Calculated properties

| compound | system | functional | remark | mean F-Sn ICOHP (added F bonded to 2 Sn) [eV] | mean F-Sn bond order ICOBI (added F bonded to 2 Sn) |
|---|---|---|---|---|---|
| pristine rutile SnO2(110) after substitution of 2 F for each of 0.8 O/nm² | 1.29 nm² supercell | r2SCAN+rVV10 | from a provisional projection; sensitive to the slab's thickness | -3.59 | 0.33 |